{"formula": "free-standing ZrO2 slab (parent phase: monoclinic P21/c, orientation: (010), cation layers: 3)", "case": "clean surface", "xc": "r2SCAN+rVV10", "remark": "not checked against measurements; it may have no barrier to the lower form; only metastable; the k-mesh can miss a band edge", "E_vac − E_CBM(bulk) averaged over both faces [eV]": 4.01}
{"formula": "splitting of chemisorbed CH3NHCH into adsorbed CH3NHC and a hydrogen adatom on Si-terminated CoSi2(111)", "xc": "optB88-vdW//rev-vdW-DF2", "remark": "not checked against measurements", "reaction energy E_rxn, non-interacting separate adsorbates [eV]": 0.10}
{"formula": "TiN", "sg": "Fm-3m", "case": "in shear on (001) along [100], other stresses relaxed", "xc": "RPBE", "remark": "the same calculation in r2SCAN missed its lab check", "ideal shear strength τ_max (first peak of true stress vs. strain) [GPa]": 34.0}
{"formula": "clean RuAl(110) surface", "case": "N atom (bonded to 2 C and Si, and to Ru of the surface) of intact adsorbed SiH3(NMe2), areal coverage of 1.00 per square nanometer", "xc": "RPBE ΔSCF on r2SCAN+rVV10 geometries", "remark": "its lab check passed, but had no case like this; at best metastable, as a reacted form is lower", "N 1s core-level binding energy (CLBE, Fermi-level reference, aligned to one measured peak) [eV]": 399.56}
{"formula": "sinoite (disilicon dinitride oxide)", "case": "(B_Si–O_N) defect complex, charge 0, atom: Si with 2 O at 1.62 to 1.64 Å and 2 N at 1.72 Å, 1.6 Å from the defect", "xc": "r²SCAN", "ground-state Bader charge of Si [e]": 3.16, "defect-induced change in the Bader charge on silicon [e]": 0.03}
{"formula": "bond scission of adsorbed CFO that gives CF* and O* on iridium (111)", "xc": "rev-vdW-DF2", "remark": "not checked against measurements", "reaction energy E_rxn, non-interacting separate adsorbates [eV]": 0.00}
{"formula": "reactant complex (RC) for the ligand-exchange reaction RuF5 + SiH2Cl2 → RuClF4 + SiH2ClF in the gas phase", "case": "quartet spin state", "xc": "PW6B95-D3(BJ)//ωB97X-D3(BJ)", "remark": "not checked against measurements", "298 K enthalpy referenced to the isolated reactants [kJ/mol]": -83.7}
{"formula": "W((CH3)3CN)2(N(CH3)2)2 adsorbed on Si-terminated tetragonal WSi2(112)", "xc": "rev-vdW-DF2", "remark": "this method missed its lab check", "adsorption energy (negative values indicate binding) [eV]": -2.79, "E_form using solid W and CH4, NH3 and H2 gases as references [eV]": 7.32}
{"formula": "hydrogenated a-SiCN containing 21 atom % H (Si46N32C26H28 supercell)", "case": "reaction Si-H + NH3 → Si-NH2 + H2 of one molecule with one Si-H bond, attack at Si with 1 H, 1 N and 2 C nearest neighbors, breaking a typical 1.49 Å bond to H, itself attached to 1 Si", "xc": "transition-state theory on r2SCAN+rVV10", "remark": "not checked against measurements; the glass is a bond-switching model; other bonds change too; this glass's gap and easiest reactions may be those of defects; may be several orders of magnitude too high; the highest of 2 saddles; a higher saddle may lie on the way; no tunnelling or back reaction", "common logarithm of the rate constant in s⁻¹ at T = 25 °C, given a molecule neighboring the bond": -12.0, "log10 of the reaction rate per bond in s⁻¹ at 25 °C, in equilibrium with the gas at 1 bar": -25.0}
{"formula": "monoclinic HfO2", "sg": "P21/c", "case": "C on O's site next to a vacancy of O, charge +1, spin 1/2, on the O site with 4 Hf at a mean 2.20 Å and the O site with 3 Hf at a mean 2.08 Å, about C1 symmetry", "xc": "DD-PBE0 on HSE06 geometries", "remark": "this charge is never the stable one", "spin population summed over all C atoms [electrons]": 0.69, "spin population summed over all Hf atoms [electrons]": 0.11, "spin population summed over all O atoms [electrons]": 0.20}
{"formula": "amorphous phase of Zr2Al2O7", "case": "reaction Al-O + NH3 → Al-NH2 + H-O of one molecule with one Al-O bond, at one 1.83 Å bond picked for a low transition state, with the attacked Al bonded to 5 O, and the leaving O to 2 Al and 1 Zr at angles of 111° and 127° to the bond, before the molecule comes", "xc": "r2SCAN+rVV10", "remark": "a learned potential made the glass", "partial charge of the attacked aluminum from Bader analysis [e]": 2.50, "AIM charge on the departing oxygen atom [e]": -1.53}
{"formula": "isolated neutral Cu–Re diatomic system", "case": "head-on impact, CM-frame energies, lowest electronic state obtained", "xc": "scalar-relativistic Hartree-Fock", "remark": "not checked against measurements", "distance of closest approach r0 at E = 300 eV [Å]": 0.864, "distance of closest approach r0 at E = 1000 eV [Å]": 0.652, "distance of closest approach r0 at E = 3000 eV [Å]": 0.4779}
{"formula": "β-silicon nitride", "case": "Sb_Si, charge state +1", "xc": "r2SCAN + T-matrix", "remark": "not checked against measurements; the defect's scattering is probably a little low; a weak resonance can come from the cell's size; this method makes the pure crystal's conductivity far too high", "phonon frequency at the scattering resonance [THz]": 4.4}
{"formula": "Mg-doped anatase TiO2 (1 Mg substituting for Ti and 1 interstitial Mg per 16 formula units)", "case": "most stable arrangement identified, unstressed, Pmm2 (No. 25), ideal anatase frame with a ≤ b", "xc": "LDA", "remark": "not checked against measurements", "cell parameter a [Å]": 3.776, "b-axis length [Å]": 3.802, "c [Å]": 9.353, "cell volume per formula unit [Å³]": 33.57}
{"formula": "amorphous Ga-Zn oxide (Ga:Zn = 1:1)", "case": "O atom (bonded to 2 Ga and 2 Zn at 1.86 to 2.23 Å), defect-free, quenched sample 1", "xc": "LAK on r2SCAN geometries", "remark": "such values missed their lab check; a learned potential made the glass", "nuclear quadrupole coupling constant C_Q of ¹⁷O [MHz]": 4.17}
{"formula": "α-quartz silicon dioxide", "case": "(Zr_Si–V_O) defect complex, charge 0, atom: O with 1 Si at 1.61 Å and 1 Zr at 1.92 Å, 1.9 Å from the defect", "xc": "r²SCAN", "remark": "the vacancy's electrons may be shared out unevenly", "ground-state Bader charge of O [e]": -1.42, "defect-induced change in the Bader charge on oxygen [e]": 0.20}